Simulation summary

According to DFT (r2SCAN), SiGe:N (F-43m, N_N = 3.7×10²⁰ cm⁻³, 1.56% of Si sites) (atomically ordered alloy, neutral dopants on a regular lattice, r2SCAN cell of the dopant-free crystal, SOC off) (remark: not checked against measurements) has an E(lowest split CBM level, doped) − E_CBM(undoped) of -0.424 eV, a spectral weight of the lowest CBM-derived level of 7 %, an energy shift on doping of the second-lowest component of the split conduction band minimum of 0.028 eV, a CB-edge spectral weight in the 2nd-lowest split level of 84 %, an energy shift due to doping of the third-lowest-lying level of the split conduction band bottom of 0.138 eV and a spectral weight of the third-lowest level into which the conduction band edge splits of 8 %. At the HSE06 on r2SCAN geometries level, GaAs (F-43m) with C on 3.7% of the As sites (8.1×10²⁰ cm⁻³) (periodic array of neutral dopants, at the undoped r2SCAN lattice, no spin-orbit coupling) (remark: not checked against measurements) shows an E(lowest split CBM level, doped) − E_CBM(undoped) of -0.189 eV, a spectral weight of the lowest CBM-derived level of 81 %, an energy shift on doping of the second-lowest component of the split conduction band minimum of 0.444 eV and a CB-edge spectral weight in the 2nd-lowest split level of 16 %. According to LAK on r2SCAN geometries, GaAs:Ge (F-43m, N_Ge = 8.1×10²⁰ cm⁻³, 3.7% of Ga sites) (periodic neutral impurities, r2SCAN lattice of the undoped host, spin-orbit coupling neglected) (remark: not checked against measurements; its carriers are neither clearly free nor bound; the conduction band edge is ill-defined) has an E(lowest split CBM level, doped) − E_CBM(undoped) of -0.418 eV, a spectral weight of the lowest CBM-derived level of 37 %, an energy shift on doping of the second-lowest component of the split conduction band minimum of 0.097 eV and a CB-edge spectral weight in the 2nd-lowest split level of 62 %. According to LAK on r2SCAN geometries, ZnO (space group P63mc) doped with 2.6×10²¹ cm⁻³ Ge (6.25% of the Zn sublattice) (periodic neutral impurities, r2SCAN lattice of the undoped host, spin-orbit coupling neglected) (remark: not checked against measurements; the conduction band edge is ill-defined) has an E(lowest split CBM level, doped) − E_CBM(undoped) of -1.067 eV, a spectral weight of the lowest CBM-derived level of 50 %, an energy shift on doping of the second-lowest component of the split conduction band minimum of 1.046 eV and a CB-edge spectral weight in the 2nd-lowest split level of 42 %. According to LAK on r2SCAN geometries, 3C-SiC (F-43m) with Sb on 6.25% of the C sites (3.0×10²¹ cm⁻³) (periodic array of neutral dopants, at the undoped r2SCAN lattice, no spin-orbit coupling) (remark: not checked against measurements) has an E(lowest split CBM level, doped) − E_CBM(undoped) of -1.305 eV, a spectral weight of the lowest CBM-derived level of 30 %, an energy shift on doping of the second-lowest component of the split conduction band minimum of 0.107 eV and a CB-edge spectral weight in the 2nd-lowest split level of 66 %. At the DFT (r2SCAN) level, hexagonal SiC (4H, P6₃mc) containing 7.6×10²⁰ P atoms/cm³ in place of 1.56% of the C atoms (periodically repeated neutral dopants, h site coordinated by 4 Si, r2SCAN lattice constants of the pristine host, site symmetry 3m, no SOC) (remark: not checked against measurements; another form is close in energy, and other methods may prefer it) shows an E(lowest split CBM level, doped) − E_CBM(undoped) of -0.203 eV, a spectral weight of the lowest CBM-derived level of 29 %, an energy shift on doping of the second-lowest component of the split conduction band minimum of -0.029 eV and a CB-edge spectral weight in the 2nd-lowest split level of 66 %. According to DFT (r2SCAN), W-doped SnO2 (P42/mnm, 4.17% of Sn sites substituted, 1.1×10²¹ cm⁻³) (periodic neutral impurities, r2SCAN lattice of the undoped host, spin-orbit coupling neglected) (remark: not checked against measurements; dopant states pin the Fermi level, so the carrier count is an estimate) has an energy change from undoped to doped crystal for the lowest majority-spin sublevel of the conduction band minimum of -0.173 eV, a share of spectral weight held by the lowest level resulting from the splitting of the majority-spin CBM of 15 %, a doping-induced shift of the second-lowest sublevel of the split conduction band edge (majority spin) of 0.108 eV and a spectral weight of the second-lowest level into which the conduction band edge splits (majority spin) of 81 %. At the TASK on r2SCAN geometries level, heavily Al-doped 4H-SiC (P6_3mc) with 2.78% substitution on the C sublattice (1.3×10²¹ cm⁻³) (charge-neutral periodic doping, quasicubic site bonded to 4 silicon atoms, cell fixed to the undoped r2SCAN lattice, dopant site symmetry 3m, no spin-orbit interaction) (remark: not checked against measurements; another form is close in energy, and other methods may prefer it) shows a minority-spin energy shift of the lowest split CBM component (doped minus undoped) of 0.063 eV, a spectral weight of the lowest level of the split conduction band edge (minority spin) of 72 %, an energy shift on doping of the second-lowest component of the split conduction band minimum in the minority-spin channel of 0.218 eV and a spectral weight of the 2nd-lowest sublevel of the split CB edge for minority spin of 22 %. According to TASK on r2SCAN geometries, Sb-doped Ge (Fd-3m, 3.12 at.% substitutional Sb, 1.4×10²¹ cm⁻³) (periodic dopants in charge state q = 0, undoped lattice parameters from r2SCAN, w/o SOC, CB edge taken as Ec(L)) (remark: not checked against measurements) has an E(lowest split CBM level, doped) − E_CBM(undoped) of -0.169 eV, a spectral weight of the lowest CBM-derived level of 25 %, an energy shift on doping of the second-lowest component of the split conduction band minimum of -0.090 eV and a CB-edge spectral weight in the 2nd-lowest split level of 74 %. At the DFT (r2SCAN) level, 3C-SiC (F-43m) with Sn on 3.12% of the C sites (1.5×10²¹ cm⁻³) (periodic array of neutral dopants, at the undoped r2SCAN lattice, no spin-orbit coupling) (remark: not checked against measurements) shows an E(lowest split CBM level, doped) − E_CBM(undoped) of -0.306 eV, a spectral weight of the lowest CBM-derived level of 31 %, an energy shift on doping of the second-lowest component of the split conduction band minimum of 0.113 eV and a CB-edge spectral weight in the 2nd-lowest split level of 65 %. At the LAK on r2SCAN geometries level, ZnO (space group P63mc) doped with 1.2×10²¹ cm⁻³ Ta (2.78% of the Zn sublattice) (periodic dopant array, charge state q = 0, cell fixed to the undoped r2SCAN lattice, local symmetry 3m, no SOC) (remark: not checked against measurements; its carriers are neither clearly free nor bound; the conduction band edge is ill-defined) shows an E(lowest split CBM level, doped) − E_CBM(undoped) of -0.607 eV, a spectral weight of the lowest CBM-derived level of 51 %, an energy shift on doping of the second-lowest component of the split conduction band minimum of 0.831 eV and a CB-edge spectral weight in the 2nd-lowest split level of 43 %. At the LAK on r2SCAN geometries level, GaAs:Si (F-43m, N_Si = 6.9×10²⁰ cm⁻³, 3.12% of Ga sites) (periodic neutral impurities, r2SCAN lattice of the undoped host, spin-orbit coupling neglected) (remark: not checked against measurements) shows an E(lowest split CBM level, doped) − E_CBM(undoped) of -0.138 eV, a spectral weight of the lowest CBM-derived level of 79 %, an energy shift on doping of the second-lowest component of the split conduction band minimum of 0.139 eV and a CB-edge spectral weight in the 2nd-lowest split level of 19 %. At the LAK on r2SCAN geometries level, GaN (space group P63mc) doped with 2.7×10²¹ cm⁻³ Te (6.25% of the N sublattice) (periodic neutral impurities, r2SCAN lattice of the undoped host, spin-orbit coupling neglected) (remark: not checked against measurements; its carriers are neither clearly free nor bound; the conduction band edge is ill-defined) shows an E(lowest split CBM level, doped) − E_CBM(undoped) of -0.831 eV, a spectral weight of the lowest CBM-derived level of 50 %, an energy shift on doping of the second-lowest component of the split conduction band minimum of 0.933 eV and a CB-edge spectral weight in the 2nd-lowest split level of 35 %. At the LAK on r2SCAN+rVV10 geometries level, 2H-phase WS2 (P63/mmc) with 1.56% Cl-for-S substitution (dopant concentration 5.7×10²⁰ cm⁻³) (layered bulk, neutral dopants in a periodic supercell, undoped r2SCAN+rVV10 lattice parameters, without SOC) (remark: not checked against measurements; its carriers are neither clearly free nor bound; the conduction band edge is ill-defined) shows an energy change from undoped to doped crystal for the lowest majority-spin sublevel of the conduction band minimum of -0.218 eV, a share of spectral weight held by the lowest level resulting from the splitting of the majority-spin CBM of 20 %, a doping-induced shift of the second-lowest sublevel of the split conduction band edge (majority spin) of -0.094 eV, a spectral weight of the second-lowest level into which the conduction band edge splits (majority spin) of 34 %, a shift on doping of the third-lowest level into which the conduction band edge splits (majority spin) of -0.053 eV and a spectral weight of the third-lowest level into which the conduction band edge splits (majority spin) of 22 %. At the r2SCAN on r2SCAN+rVV10 geometries level, 2H-phase MoSe2 (P63/mmc) with 1.56% Br-for-Se substitution (dopant concentration 5.0×10²⁰ cm⁻³) (layered bulk, neutral dopants in a periodic supercell, undoped r2SCAN+rVV10 lattice parameters, without SOC) (remark: not checked against measurements) shows an E(lowest split CBM level, doped) − E_CBM(undoped) of -0.083 eV, a spectral weight of the lowest CBM-derived level of 58 %, an energy shift on doping of the second-lowest component of the split conduction band minimum of -0.018 eV and a CB-edge spectral weight in the 2nd-lowest split level of 33 %. According to HSE06 on r2SCAN geometries, InGaZnO4:Ce (R3m, 25% substitution on the Ga site, [Ce] = 3.1×10²¹ cm⁻³) (Ga/Zn layer-ordered crystal, periodic neutral dopants, pristine r2SCAN cell, no SOC) (remark: not checked against measurements; the conduction band edge is ill-defined) has an energy change from undoped to doped crystal for the lowest majority-spin sublevel of the conduction band minimum of -0.573 eV, a share of spectral weight held by the lowest level resulting from the splitting of the majority-spin CBM of 40 %, a doping-induced shift of the second-lowest sublevel of the split conduction band edge (majority spin) of 0.820 eV and a spectral weight of the second-lowest level into which the conduction band edge splits (majority spin) of 45 %.